Task: estimate the hybrid DFT (HSE06) result for PbHgAu4S4 [C2, No. 5].
Answer: calculated Eg^dir 1.76 eV

Task: estimate the hybrid DFT (HSE06) result for BaGe2 [P63mc].
Answer: calculated Eg^dir 0.75 eV
As measured, BaGe2 (orthorhombic, Pnma) has a band gap of 1.0 eV.

Q: What does DFT (r2SCAN) give for Li7Fe2O2Cl9 [Immm]?
A: The calculated Eg^dir is 0.99 eV.

Q: What does DFT (r2SCAN) give for Zn3MnS4 [I-42m, No. 121]?
A: The calculated Eg^dir is 2.49 eV.